DFT results

We ran rev-vdW-DF2 on Sb2Te3Se2 [Cm, no. 8] and found that its bulk modulus B is 14 GPa.

When Al5Rh4Ir [P4/mmm, no. 123] is calculated with DFT (PBEsol), the bulk modulus B is 220 GPa.

We ran PET-OMAD-S (machine-learned potential) on Ga2ZnAg4Ca [R-3m, no. 166] and found that its bulk modulus B is 65 GPa.

When MgGeO3 [P21/m, no. 11] is calculated with MACE-MPA-0+D3(BJ) (machine-learned potential), the bulk modulus B is 63 GPa. As measured, MgGeO3 (ilmenite, R-3) has a bulk modulus of 195 GPa (powder, isothermal, diamond anvil cell XRD).

When Hf6CN [P-31c, no. 163] is calculated with HSE06 hybrid DFT, the bulk modulus B is 155 GPa.

When AlNb8 [Fmmm, no. 69] is calculated with PET-MAD-S 1.6 (machine-learned potential), the bulk modulus B is 131 GPa.

We ran SevenNet-l3i5 (machine-learned potential) on Sc3AgRh2Ge3 [Amm2] and found that its bulk modulus B is 124 GPa.

We ran PET-OMat-S (machine-learned potential) on CsRb2Au3As2 [R-3m] and found that its bulk modulus B is 17 GPa.

When CoWZrSi2 [I-4m2, no. 119] is calculated with SevenNet-0 (machine-learned potential), the bulk modulus B is 194 GPa.

When Au2Ir2Rh3RuMg8 [Pm, no. 6] is calculated with PET-OMAD-S (machine-learned potential), the bulk modulus B is 124 GPa.

When Al2B2P3As [P3m1, no. 156] is calculated with DFT (PBEsol), the bulk modulus B is 102 GPa.

When La2Ir2Ga3 [C2/m] is calculated with DFT (PBEsol), the bulk modulus B is 109 GPa.

We ran DFT (PBEsol) on CuNi3Y2 [P63/mmc, no. 194] and found that its bulk modulus B is 124 GPa.

We ran HSE06 hybrid DFT on Cs3RbPd2Se4 [Cm] and found that its bulk modulus B is 27 GPa.

We ran PET-OMat-S (machine-learned potential) on TaCuAg2Te4 [P-42m, no. 111] and found that its bulk modulus B is 21 GPa.

When Zn3Au5PdMg3 [Imm2, no. 44] is calculated with DFT (PBEsol), the bulk modulus B is 118 GPa.